When one Kr atom in organosilicate glass (SiCOH) with two methyl groups to three Si (modelled as Si27C18O45H54) (at one cell's lowest site, centred 2.77 Å from the nearest atom of the undisturbed glass, closest contact Kr to H 2.90 Å) is calculated with PBE0-D3(BJ) on r²SCAN+rVV10 geometries (remark: not checked against measurements; the glass is a bond-switching model), the energy of solution from the gas phase (negative if energetically favourable) is -0.24 eV.
We ran DFT-r2SCAN on tantalum at the coincidence-lattice interface of rhodium (111) with the oxygen-terminated (0001) face of α-quartz SiO2 (most stable interstitial site, one solute atom per 0.81 nm², matched at 13:4 surface cells, rotated by 13.9°, SiO2 strained by -1.5% and -1.5%) (remark: not checked against measurements; an idealized interface, with no sites tried inside the SiO2) and found that its impurity segregation energy with respect to the substitutional position in bulk Rh (negative = attractive) is -1.04 eV.
We ran ωB97M-V/SMD//B3LYP-D4 with 12 explicit outer waters on the dissociation of [RuF4(H2O)2]⁻ into [RuF4(OH)(H2O)]²⁻ and H⁺ in water (remark: this method missed its lab check; the method's mean absolute error on like measurements is 1.6 log units) and found that its pKa value at 25 °C is 7.5 and its standard Gibbs free energy of reaction at 25 °C is 43.0 kJ mol⁻¹.
We ran HSE06 ΔSCF on r²SCAN+rVV10 geometries on a surface O atom (bonded to H and 3 Hf; donating an H bond to O; 1.5 Å below the adsorbate-free surface's top heavy atom) beside reacted HCOOH (split into CHO2 (on Hf) and H (on O)) on (-111)-oriented monoclinic HfO2 with a hydroxylated surface holding 2.3 terminal OH, 2.3 bridged OH and 2.3 H2O per square nanometre (coverage 0.76 per nm²) (remark: its lab check passed, but had no case like this; other products may be lower) and found that its O 1s XPS binding energy referred to the vacuum level of the surface before adsorption and calibrated to a single measured peak is 536.33 eV and its O 1s CLS relative to the substrate component is 1.61 eV.
When tricarbonyl(2,3-dimethylbutadiene)ruthenium adsorbed on AlN(0001) with every outermost Al atom capped, 75% by NH2 and 25% by NH3 (1.00 nm² cell) is calculated with r²SCAN+rVV10 (remark: the polar slab has an unscreened field), the closest O···H contact, O of the molecule to H of the surface is 2.50 angstrom and the Q_Bader(adsorbate) is -0.03 e.
When silicon oxidation by aqueous H2SO5 in the cluster approximation (Si-Si bond of SiH(SiH3)2-SiH3) (3 further explicit waters, etchant at 1 mol/L, its parts already together, one-step oxidation) is calculated with ωB97M-V/SMD//B3LYP-D4 (remark: this method missed its lab check; probably too high, as this functional overestimates saddles with a long O-O bond), the electronic energy of the transition state relative to the separated reactants (2 Si-O bonds form, Si-Si breaks, O-O breaks and 2 H transfers) is 85.6 kJ/mol.
When antipolar orthorhombic (Pbca) HfO2 with Be on 6.25% of the cation sites and compensating vacancies on 3.12% of the O sites (stress-free, one quasi-random Hf30Be2O62 cell) is calculated with r²SCAN+rVV10 (remark: not checked against measurements), the relative energy with respect to the ferroelectric Pca2_1 phase is -4.6 meV per formula unit.
When a 6-atom Co cluster on θ-TaN(0001), with a full layer of NH in the places of the next N is calculated with DFT-PBEsol (remark: an idealized termination; the same calculation in r2SCAN+rVV10 missed its lab check; reactions weren't searched for, so a lower one may exist), the energy of the configuration with broken surface bonds relative to the lowest-energy intact one is -0.98 eV.